r2SCAN on r2SCAN+rVV10 geometries predicts that a surface Al atom (bonded to 6 Ni and 4 Al, and to Br of the adsorbate; 0.1 Å above the adsorbate-free surface's top heavy atom; one of 2 alike) beside reacted SiBr4 (split into Br3Si (on Al and Ni) and Br (on Al and Ni)) on pristine NiAl (110) facet (1.08 nm⁻² coverage) (remark: other products may be lower) has a ground-state Bader charge of Al of 1.67 e, a Q_Bader of Al (final state, incl. core-hole charge) of 0.14 e and a full span of initial-state Al 2p3/2 XPS shifts within the set of like atoms (highest − lowest) of 0.06 eV.

r2SCAN on r2SCAN+rVV10 geometries gives a surface Al atom (bonded to 6 Ru and 4 Al, and to Cl of the adsorbate; level with the adsorbate-free surface's top heavy atom) beside reacted TiCl4 (split into Cl3Ti (on Al and Ru) and Cl (on Al and Ru)) on bare RuAl(110) (coverage 1.00 per nm²) (remark: other products may be lower) a ground-state Bader charge of Al of 1.93 e and a Q_Bader of Al (final state, incl. core-hole charge) of 0.61 e.

r2SCAN on r2SCAN+rVV10 geometries predicts that an Al atom (bonded to 3 C, and to O of the surface) of intact adsorbed AlMe3 on amorphous HfO2 with 6.7 OH per nm² (coverage 0.84 per nm²) (remark: one small patch, and a learned potential made the glass; a bond of the surface opens) has a ground-state Bader charge of Al of 2.33 e, a Q_Bader of Al (final state, incl. core-hole charge) of 2.47 e and an adsorbate Bader electron gain in the core-hole state (overstates charge transfer) of 0.17.

r²SCAN gives Al diffusing interstitially in Ta2C in No. 164 a QTAIM charge of Al in the ground-state configuration of 0.17 e, an Al magnetic moment in the lowest-energy configuration of 0.0 Bohr magnetons, a defect-induced volume change upon relaxation, lowest-energy state of 17.8 Å^3, a d_min(Al-Ta) in the lowest-energy configuration of 2.37 Å and a d_min(Al-C) in the lowest-energy configuration of 2.50 Å.

r²SCAN gives S_O in corundum (Al2O3) (net charge 0 e) an Al Bader charge averaged over 2 atoms located 2.1 Å from the center of the defect of 2.48 e, an Al Bader charge averaged over 2 atoms located 2.2 Å from the center of the defect of 2.49 e, an O Bader charge averaged over 6 atoms located 2.7 Å from the center of the defect of -1.67 e, an O Bader charge averaged over 3 atoms located 2.8 Å from the center of the defect of -1.68 e, an O Bader charge averaged over 2 atoms located 2.9 Å from the center of the defect of -1.67 e and an O Bader charge averaged over 2 atoms located 3.8 Å from the center of the defect of -1.68 e.

r²SCAN gives aluminum interstitial in amorphous AlN (q = +3, cell-to-cell mean) (remark: a learned potential made the glass) a Bader charge of Al in the initial-state minimum before the hop of 2.49 e, a net spin moment at the start of migration of 0 Bohr magnetons, a distance from Al to its nearest atom at the start of migration of 1.85 Å and an E_strain(IS) of the amorphous host, migration of 6.88 eV.

r²SCAN predicts that the V_Al–V_O pair in rhombohedral LaAlO3 in No. 167 (charge -1, atom: Al with 5 O at 1.77 to 1.87 Å, 2.1 Å from the defect) has a ground-state Bader charge of Al of 2.48 e and a defect-induced change in the Bader charge on aluminum of -0.04 e.

r2SCAN on r2SCAN+rVV10 geometries predicts that a surface Al atom (bonded to 6 Al, and to 2 O of the adsorbate; 0.2 Å above the adsorbate-free surface's top heavy atom) beside reacted O3 (split into 3 × O (on Al)) on clean Al(111) surface (0.91 nm⁻² coverage) (remark: other products may be lower) has a ground-state Bader charge of Al of 1.35 e and a Q_Bader of Al (final state, incl. core-hole charge) of 0.47 e.

r²SCAN predicts that aluminum interstitial in amorphous MoN (optimized from starting points in the largest free-volume pockets, avg. over sites) (remark: a learned potential made the glass) has a Bader charge of Al at the transition state of the easiest hop of 2.32 e, a QTAIM atomic volume of Al at the saddle point of the hop with the smallest migration barrier of 4.8 Å^3, a local magnetic moment of Al at the transition state of the lowest-barrier jump of 0.0 Bohr magnetons and a dNN(Al) at the saddle point of the lowest-barrier hop of 1.83 Å.

r2SCAN+rVV10 gives Al single atom + V_Se(top) in free-standing GaSe monolayer (adsorption from the upper side, relaxed) a net Bader charge of Al of 0.77 e, a Hirshfeld-partitioned spin magnetization on Al of 0.56 Bohr magnetons, a total spin magnetic moment of 1 Bohr magnetons and a shortest Al-Ga distance of 2.49 Å.

r²SCAN gives Al diffusing interstitially in ZrN in No. 225 a QTAIM charge of Al in the ground-state configuration of 2.41 e, an Al magnetic moment in the lowest-energy configuration of 0.0 Bohr magnetons, a defect-induced volume change upon relaxation, lowest-energy state of 17.0 Å^3, a d_min(Al-N) in the lowest-energy configuration of 1.86 Å and a d_min(Al-Zr) in the lowest-energy configuration of 2.40 Å.

r²SCAN predicts that Al solute atom at an Ru lattice site, coherent TB on (10-11), in Ru in No. 194 has a Q_Bader of Al on the tighter site of the fault plane of 2.08 e, an Al nearest-neighbour distance at the tighter fault-plane site of 2.547 Å, an aluminum Bader net charge away from the fault (bulk-like site) of 2.04 e, a dNN(Al) far from the fault of 2.668 Å and a defect relaxation volume away from the fault, in the bulk-like region of 0.7 Å^3.

r²SCAN predicts that Al on Ga's site next to interstitial O in β-Ga2O3 in C2/m (charge 0, on the Ga site with 6 O at 1.94 to 2.07 Å and the O site with 3 Ga at 1.84 to 1.94 Å, atom: Al with 6 O at 1.84 to 2.02 Å, part of the defect) has a ground-state Bader charge of Al of 2.53 e.

r²SCAN gives an extra Al atom in amorphous La2Si2O7 (charge +3, mean over cells' lowest sites) (remark: a learned potential made the glass) a net Bader charge of Al of 2.58 e and a total spin magnetic moment of 0 Bohr magnetons.

r2SCAN on r2SCAN+rVV10 geometries predicts that an Al atom (in CH3Al; bonded to C, and to 3 Ir of the surface) of reacted AlHMe2 (split into CH3Al (on Ir), H (on Ir) and CH3 (on Ir)) on bare Ir(111) (coverage 0.98 per nm²) (remark: other products may be lower) has a ground-state Bader charge of Al of 2.11 e, a Q_Bader of Al (final state, incl. core-hole charge) of 1.45 e and an adsorbate Bader electron gain in the core-hole state (overstates charge transfer) of 1.51.

r²SCAN gives aluminum interstitial in amorphous Ta40W35Si25 (optimized from starting points in the largest free-volume pockets, avg. over sites) (remark: a learned potential made the glass) a Bader charge of Al at the transition state of the easiest hop of 1.27 e, a QTAIM atomic volume of Al at the saddle point of the hop with the smallest migration barrier of 8.4 Å^3, a local magnetic moment of Al at the transition state of the lowest-barrier jump of 0.0 Bohr magnetons and a dNN(Al) at the saddle point of the lowest-barrier hop of 2.37 Å.

r²SCAN gives Al_Ti in TiTaN2 in No. 141 (ordered phase of the alloy) an Al Bader charge of 2.54 e, a local magnetic moment on Al of 0.0 Bohr magnetons, a relaxation volume of -1.1 Å^3 and a minimum Al-N distance of 2.02 Å.

r²SCAN gives Al_Si in Ti3SiC2 in No. 194 an Al Bader charge of -0.26 e, a local magnetic moment on Al of 0.0 Bohr magnetons, a relaxation volume of 3.4 Å^3, a minimum Al-Ti distance of 2.74 Å and a minimum Al-Si distance of 2.98 Å.

r²SCAN gives the Ge_Al–N_i pair in wurtzite AlN (net charge 0 e) an Al Bader charge averaged over 3 atoms located 3.2 Å from the center of the defect of 2.41 e, a N Bader charge averaged over 2 atoms located 3.2 Å from the center of the defect of -2.40 e, an Al Bader charge averaged over 2 atoms located 3.7 Å from the center of the defect of 2.41 e and a N Bader charge averaged over 2 atoms located 4.4 Å from the center of the defect of -2.41 e.

r²SCAN gives interstitial Al in NbC in Fm-3m an Al Bader charge of 2.33 e, a local magnetic moment on Al of 0.0 Bohr magnetons, a relaxation volume of 17.7 Å^3, a minimum Al-C distance of 1.93 Å and a minimum Al-Nb distance of 2.35 Å.

r²SCAN predicts that V_Al in B3 AlAs (charge -3, atom: Al with 4 As at 2.40 to 2.49 Å, 3.9 Å from the defect) has a ground-state Bader charge of Al of 1.96 e and a defect-induced change in the Bader charge on aluminum of -0.03 e.

r2SCAN on r2SCAN+rVV10 geometries gives an Al atom (bonded to 3 C, and to O of the surface) of intact adsorbed AlMe3 on bare a-InGaZnO4 surface (0.86 nm⁻² coverage) (remark: one small patch, and a learned potential made the glass; at best metastable, as a reacted form is lower) a ground-state Bader charge of Al of 2.34 e, a Q_Bader of Al (final state, incl. core-hole charge) of 2.45 e and an adsorbate Bader electron gain in the core-hole state (overstates charge transfer) of 0.27.

r2SCAN on r2SCAN+rVV10 geometries predicts that an Al atom (bonded to 2 C and Cl, and to Si of the surface) of intact adsorbed AlMe2Cl on p(2×2) asymmetric-dimer reconstruction of clean Si(100) (0.85 nm⁻² coverage) (remark: partly dissociated, with a bond stretched by over 18%; at best metastable, as a reacted form is lower) has a ground-state Bader charge of Al of 2.19 e, a Q_Bader of Al (final state, incl. core-hole charge) of 1.69 e and an adsorbate Bader electron gain in the core-hole state (overstates charge transfer) of 0.87.

r²SCAN predicts that an extra Al atom in amorphous InGaZnO4 (charge +3, mean over cells) (remark: a learned potential made the glass) has a Bader charge of Al at the transition state of migration of 2.57 e, a net spin moment at the migration saddle point of 0 Bohr magnetons, a dNN(Al) at the migration transition state of 1.75 Å and a saddle-point strain energy of the amorphous network during migration of 7.52 eV.

r²SCAN gives an extra Al atom in hydrogenated amorphous silicon carbonitride (SiCN:H) with 39% H (charge 0, mean over cells' lowest sites) (remark: the glass is a bond-switching model; charge or spin leaves the guest in some cells) a net Bader charge of Al of 2.15 e and a total spin magnetic moment of 1 Bohr magnetons.

r²SCAN predicts that an extra Al atom in fluorosilicate glass (SiOF) with 7% F (charge +3, mean over cells' lowest sites) (remark: the glass is a bond-switching model) has a net Bader charge of Al of 2.60 e and a total spin magnetic moment of 0 Bohr magnetons.